Q: What does HSE06 on r²SCAN geometries give for an O atom (bonded to 2 Ga and 1 Zn; 3.33 Å from the defect) at an O vacancy holding one H (charge +1; as H on metal; the missing O was bonded to 1 Ga and 3 Zn; nearest metals Zn at 1.7 Å, Zn at 1.8 Å, Zn at 2.6 Å, Ga at 3.2 Å and Ga at 3.2 Å) in amorphous Ga-Zn oxide (Ga:Zn = 1:1) (remark: such values missed their lab check; a learned potential made the glass; includes a lasting rearrangement of the glass)?
A: The ¹⁷O QCC (C_Q) is 6.77 MHz.

Q: What does r²SCAN + Boltzmann transport with a constant mean free path give for Lu3Cu4Si4 [Immm] (r2SCAN structure, axes a < b < c) (remark: this method missed its lab check; a component's sign depends on the scattering that is assumed; so anisotropic that a polycrystal's value can lie far from the mean)?
A: The ordinary low-field Hall coefficient R_H for B ∥ a at 295 K (negative for electrons) is 6.36 ×10⁻¹⁰ m³/C, the ordinary low-field Hall coefficient R_H for B ∥ b at 295 K (negative for electrons) is 3.28 ×10⁻¹⁰ m³/C, the weak-field ordinary Hall constant at 295 K for a c-axis field (positive if hole-like) is 11.9 ×10⁻¹⁰ m³/C and the direction-averaged initial slope dρ_H/dB of the ordinary Hall resistivity at 295 K (negative if electron-like) is 7.17 ×10⁻¹⁰ m³/C.

Q: What does transition-state theory with Eckart tunneling on ωB97M-V//ωB97X-D3(BJ) give for the homogeneous gas-phase protolytic reaction between GeH4 and N2H4 producing GeH3NHNH2 and H2 (remark: this method missed its lab check on rates)?
A: The log₁₀ reaction probability per collision (100 °C, high-pressure limit) is -30.5, the log₁₀ reaction probability per collision (200 °C, high-pressure limit) is -24.9, the log₁₀ reaction probability per collision (300 °C, high-pressure limit) is -21.1 and the log₁₀ reaction probability per collision (400 °C, high-pressure limit) is -18.4.

Task: estimate the transition-state theory on optB88-vdW//r²SCAN+rVV10 result for the reaction MoOCl4 → MoOCl3* + Cl* at a full inhibitor layer of aniline (bound by aniline → C6H6N* + ½ H2; 2.6 per nm²) on clean (110) facet of Mo (supercell area 1.54 nm², p_gas = 10 Pa) (remark: not checked against measurements; each molecule is taken to wait as the bound ion; from a constrained structure, not a true saddle; the adsorbed precursor is ionized, so this holds only at about one per cell; the inhibitors move aside, over an unknown barrier; the top may be a constrained point on the way into the layer; with estimated vibrations).
Answer: log10 k_fwd (k_fwd in s⁻¹, adsorbed reactant) at 400 °C -7.1

Task: estimate the harmonic transition-state theory on rev-vdW-DF2 result for NCCN* → CCN* + N* on Rh(111) (remark: this method missed its lab check on barriers).
Answer: log10 k_fwd (s⁻¹) at 200 °C 5.5, log10 k_fwd (s⁻¹) at 300 °C 6.8, log10 k_fwd (s⁻¹) at 400 °C 7.7 and log10 of the backward rate constant in site⁻¹ s⁻¹ at 300 °C and unit coverages -2.0

Task: estimate the HSE06 ΔSCF on r²SCAN+rVV10 geometries result for a C atom (in C7H9Ru; bonded to 3 H and C) of the adsorbed product of the step O-H* + Ru(EtCp)(dmpd) → O-Ru(EtCp)* + Hdmpd (dmpd = 2,4-dimethylpentadienyl) on hydroxylated monoclinic HfO2(-111), with 2.3 terminal OH and 2.3 bridging OH per nm² (coverage 0.76 per nm²) (remark: its lab check passed, but had no case like this; the product may have lower forms).
Answer: C 1s binding energy (referenced to the vacuum level of the adsorbate-free surface, calibrated to one measured line) 289.79 eV

Task: estimate the LDA on PBEsol geometries result for randomly placed Nb atoms on Al sites in Al3Nb [I4/mmm] (D022 structure, 12.0 per 100 lattice sites, or 16% of the Al sites).
Answer: electronic density of states at the Fermi energy, N(E_F) 0.42 states/(eV atom)

Task: estimate the PBEsol ΔSCF on r²SCAN+rVV10 geometries result for a Cl atom (in ClSi; bonded to Si) of reacted SiCl2 (split into ClSi (on Ir) and Cl (on Ir)) on uncovered (111) face of iridium (adsorption density 0.98 nm⁻²) (remark: its lab check passed, but had no case like this; other products may be lower).
Answer: chlorine 2p3/2 electron binding energy below the Fermi level after calibration against a single experimental peak 199.11 eV

Task: estimate the CCSD(T)//ωB97X-D3(BJ) result for the gas-phase dissociative electron attachment e⁻ + BaCl2 → BaCl⁻ + Cl (remark: not checked against measurements).
Answer: 0 K thermochemical limit for the reaction 3.86 eV

Task: estimate the HSE06-D3(BJ)//r²SCAN+rVV10 with a ωB97M-V cluster correction result for the etch step (*Ge)GeCl3 → *GeCl + GeCl2(g) (GeCl2 leaving; once the site has reacted with 2 Cl2) on Si0.5Ge0.5(100)-(2×1), with one Cl on each dimer atom (at a site where one Ge atom starts bonded to Cl at 2.17, Cl at 2.17, Cl at 2.18, Ge at 2.57 Å, 1.22 nm² cell) (remark: not checked against measurements; includes the strain of a crowded layer; one random arrangement of the alloy).
Answer: energy change of the surface reaction up to the adsorbed products, without desorption -0.31 eV

Q: What does RPBE//r²SCAN+rVV10 give for the etch step (*Ge)2(*GeCl)GeCl + HF(g) → (*Ge)2GeClF + *GeHCl (HF breaking the Ge-Ge dimer bond) on Ge(100)-(2×1):Cl with one Cl per dimer atom (periodic slab with a lateral area of 1.28 nm²) (remark: r2SCAN+rVV10 missed its lab check on barriers)?
A: The E_act (adsorbed reactants → TS) is 1.57 eV, the TS energy relative to isolated reactants is 1.78 eV, the backward activation energy E_a,b is 0.53 eV and the overall reaction barrier, taken as the greatest climb from any state to one after it is 1.78 eV.

Q: What does DD-PBE0 on HSE06 geometries give for a phosphorus dopant on an oxygen site in quartz (SiO2) [#154] (charge +1, spin 1, about C1 symmetry, nucleus: Si with 3 O at 1.59 Å and 1 P at 2.23 Å, 2.23 Å from the atom with the most spin) (remark: the ground state is unsure)?
A: The Voronoi atomic spin population ρ is 0.053 electrons.

Task: estimate the RPBE//rev-vdW-DF2 result for SiCl2(CH3)2* → SiCl(CH3)2* + Cl* on W(110).
Answer: apparent activation energy relative to the gas-phase reactant 1.00 eV

Task: estimate the DD-PBE0 on HSE06 geometries result for F on C's site next to a vacancy of C in 4H-SiC [P63mc] (4H polytype, charge +2, spin 1/2, on the quasi-cubic site of C and the quasi-cubic site of C, about C1 symmetry, nucleus: Si with 3 C at 1.86 to 1.91 Å and 1 Si at 2.60 Å, 3.2 Å from the atom with the most spin) (remark: the isotropic part lacks core polarization).
Answer: ²⁹Si Fermi contact term -197 MHz and anisotropic ²⁹Si hyperfine constant b (A∥ = a + 2b) -23.5 MHz

Task: estimate the PBEsol ΔSCF on r²SCAN geometries result for a Zr atom (bonded to 6 O at 2.07 to 2.24 Å and 1 N at 2.71 Å; 2.7 Å into the amorphous ZrO2 from the electrode's outer plane) in a stack of TiN(001)/a-ZrO2/TiN(001) stack with 5.2 extra O atoms per nm² (remark: atoms' shifts narrowly missed their lab check; one small model of the interface; the oxide's binding energies are probably too high).
Answer: Zr 3d binding energy relative to gas-phase ZrF4 (solid referenced to the Fermi level, gas to the vacuum level) -8.96 eV

Task: estimate the r²SCAN result for w-AlN:Gd with Gd at 4.17% of cation sites (σ = 0, single SQS configuration, Al46Gd2N48).
Answer: static dielectric tensor component ε_11 = ε_22 at constant strain (3 ∥ c) 8.20 and static dielectric constant along c at fixed strain 9.70

Q: What does LAK on r²SCAN geometries give for an O atom (bonded to 2 In and 1 Ga at 1.86 to 2.13 Å) in amorphous phase of In-Ga-Zn-O with 4:1:1 cation stoichiometry (defect-free, melt-quenched sample 1) (remark: such values missed their lab check; a learned potential made the glass)?
A: The ¹⁷O QCC (C_Q) is 3.14 MHz.

Task: estimate the RPBE//rev-vdW-DF2 result for the reaction COOH* → CO* + OH* on Ru(10-15) (remark: not checked against measurements).
Answer: ΔE_rxn (species adsorbed separately) -0.84 eV

Q: What does LAK on r²SCAN geometries give for an O atom (bonded to 4 In; 2.29 Å from the defect) at an O vacancy (charge +2; the missing O was bonded to 4 In; nearest metals In at 1.8 Å, In at 2.2 Å, In at 2.2 Å, In at 2.8 Å and In at 3.6 Å) in amorphous phase of In-Ga-Zn-O with 5:1:6 cation stoichiometry (remark: such values missed their lab check; a learned potential made the glass; includes a lasting rearrangement of the glass; the sign means little, as η is near 1)?
A: The ¹⁷O QCC (C_Q) is 1.75 MHz.

Task: estimate the r²SCAN result for a chromium dopant on a beryllium site in wurtzite BeO [#186] (q = -1, spin state 2S = 5).
Answer: Cr off-centering distance d_off 0.09 angstrom

Task: estimate the PBEsol result for perovskite-type SrTiO3 in which barium replaces 1 of the strontium atoms in 4 formula units ((111) film at 0% biaxial strain, space group Pm, pseudocubic axes a ≤ b ≤ c) (remark: not checked against measurements; for one orientation of the dopants; the cell is polar, so this may be a frozen ferroelectric's response; omits the quantum motion that keeps real SrTiO3 non-polar; includes local shifts around the defects).
Answer: ionic polarisation using formal charges 16.4 μC/cm2

Q: What does PBE0-D3(BJ)/SMD//B3LYP-D4 with no outer waters give for the aqueous conversion of [VO(C6H7O7)(OH)(H2O)]⁺ (distorted octahedral, singlet, ligand bound by 1 alcohol O and 2 carboxyl O, protonated at carboxyl O ×3) to [VO(C6H6O7)(H2O)2]⁺ (octahedral, singlet, ligand bound by 1 alcohol O and 2 carboxyl O, protonated at carboxyl O ×2) (balanced by liquid water; ligand, in any protonation state: citrate) (remark: not checked against measurements)?
A: The standard Gibbs free energy change at 25 °C is 7.6 kJ mol⁻¹.

Task: estimate the r²SCAN+rVV10//rev-vdW-DF2 result for decomposition of adsorbed Al(C2H5)Cl2 to adsorbed AlCl2 and adsorbed C2H5 on Al-terminated θ-CuAl2(001) (remark: the same calculation in rev-vdW-DF2 missed its lab check).
Answer: activation energy (E_a) relative to the adsorbed reactant state 0.63 eV and apparent activation energy relative to the gas-phase reactant -1.17 eV

Q: What does r²SCAN give for polar orthorhombic ZrO2 doped with 6.25% Ge (cation-site basis), dopant-ordered by filling adjacent cation planes perpendicular to the Pca2_1 c axis in turn (polar–spacer layer exchange pathway, uniform ferroelectric switching in a Zr30Ge2O64 supercell at zero stress) (remark: not checked against measurements)?
A: The polarization reversal barrier is 6.9 meV per formula unit, the total energy change on polarization reversal with the dopant configuration frozen is -11.9 meV per formula unit and the spontaneous polarisation along c, taken as half the switched charge is 41.3 μC/cm2.

Q: What does r²SCAN-D4/SMD//B3LYP-D4 give for the aqueous cleavage of the Si-Si bond of SiH2(SiH3)-SiH3 (a cluster model of silicon) by OH⁻ (3 further explicit waters, etchant at 1 mol/L, associative path) (remark: this method missed its lab check; in ωB97M-V/SMD it lies below a neighboring minimum, so is no barrier from that side)?
A: The G(TS3, H transfer) − G(isolated reactants) at 25 °C is 30.3 kJ mol⁻¹.

Q: What does transition-state theory on HSE06-D3(BJ)//r²SCAN+rVV10 give for tricarbonyl(trimethylenemethane)ruthenium adsorbed on a full inhibitor layer of 3-hexyne (bound by hexyne + H* → C6H11*; 2.7 per nm²), less one molecule per cell, on amorphous TiO2 surface bearing 4.1 OH groups per nm² (supercell area 1.46 nm², p_gas = 10 Pa) (remark: not checked against measurements; one patch of a glass that a learned potential made; with estimated vibrations)?
A: The log10 θ_eq of the intact molecule at 250 °C, neglecting reactions is -7.3.

Q: What does r²SCAN on HSE06 geometries give for interstitial zirconium in baddeleyite (ZrO2) (charge -1, spin 1/2, about C1 symmetry, nucleus: Zr with 7 O at 2.04 to 2.34 Å, 4.19 Å from the atom with the most spin) (remark: hardly checked against measurements for such a metal; the orbital term is left out, and may be large; the isotropic part lacks core polarization; in a test radical the isotropic part was over 25% off the all-electron value)?
A: The axial hyperfine parameter b of ⁹¹Zr (defined by A∥ = a + 2b) is 1.12 MHz.

Task: estimate the DD-PBE0 on HSE06 geometries result for O on C's site next to a vacancy of C in C [Fd-3m] (charge -2, spin 1, about Cs symmetry) (remark: such values missed their lab check; not corrected for spin contamination).
Answer: D_SS 3234 MHz and magnitude of the zero-field splitting parameter E (spin-spin contribution only) 188 MHz

Task: estimate the ωB97M-V//ωB97X-D3(BJ) result for gaseous NbFCl (name: chlorofluoroniobium) (remark: the doublet is spin-contaminated, so the true gap may differ much).
Answer: electronic energy difference E(doublet) − E(quartet) 0.55 eV

Task: estimate the RPBE result for Sn substituting for Si at the (112)[1-10] symmetric tilt grain boundary in C11b MoSi2 (1.22 solute atoms per nm²) (remark: not checked against measurements).
Answer: segregation energy from the same sort of site in bulk MoSi2 (negative if bound) at the most stable site -0.87 eV

Task: estimate the RPBE//rev-vdW-DF2 result for the reaction AlCpCl2* → AlCl2* + (Cp)* on Al-terminated Al3Ta(110) (remark: the saddle has no imaginary mode on a rigid slab).
Answer: activation energy (E_a) relative to the adsorbed reactant state 0.60 eV and apparent activation energy relative to the gas-phase reactant -0.54 eV

Task: estimate the HSE06 on r²SCAN geometries result for an O atom (bonded to 2 In and 2 Ga at 1.90 to 2.29 Å) in amorphous oxide of In and Ga in the atomic ratio 2:1 (defect-free, melt-quenched sample 2) (remark: such values missed their lab check; a learned potential made the glass).
Answer: ¹⁷O QCC (C_Q) 3.41 MHz